DFT results

an isolated Cu adatom at the A step of stepped Co(0001) (square microfacet) was studied in r²SCAN+rVV10 (remark: this method missed its lab check on barriers), where its upper-terrace diffusion barrier (hopping) equals 0.076 eV, its step-edge diffusion barrier (hopping along the step's foot) equals 0.239 eV, its E_hop for descent over the step (from the upper edge) equals 0.651 eV, its ESB for a descending hop (descent transition state relative to terrace transition state) equals 0.605 eV, its descent saddle-point energy for the exchange mechanism, relative to the upper-edge adsorption site equals 0.369 eV and its saddle-point energy for step descent by exchange relative to the terrace-diffusion saddle point equals 0.323 eV.

*CH3CCH3 → *CH3CCH2 + *H over W(110) was studied in harmonic transition-state theory on r²SCAN+rVV10//rev-vdW-DF2 (remark: the same calculation in rev-vdW-DF2 missed its lab check on barriers), where its log10 of the forward rate coefficient in s⁻¹ at 200 °C equals 13.0, its log10 of the forward rate coefficient in s⁻¹ at 300 °C equals 13.1, its log10 of the forward rate coefficient in s⁻¹ at 400 °C equals 13.1 and its log10 k_b (s⁻¹ per site, unit coverages) at 300 °C equals 1.1.

gaseous TeMe(NEt2) was studied in PBE0-D3(BJ), where its Te-C bond length (central atom to ligand) equals 2.145 Å, its Te-N bond length (central atom to ligand) equals 2.031 Å, its IAO partial charge of the central Te atom equals 0.44 e and its central-atom Te charge from Bader charge analysis equals 0.67 e.

Within HSE06 on r²SCAN geometries, an O atom (bonded to 2 In and 2 Zn; 3.06 Å from the defect) at interstitial H (charge -1; as H on metal; nearest metals Zn at 1.7 Å, Zn at 1.7 Å, Zn at 2.7 Å, In at 2.9 Å and Zn at 3.0 Å) in amorphous InGaZnO_x (In/Ga/Zn molar ratio 1/1/2) (remark: such values missed their lab check; a learned potential made the glass; usually not the lowest form at this charge) is found to have an oxygen-17 quadrupolar coupling C_Q of -3.71 MHz.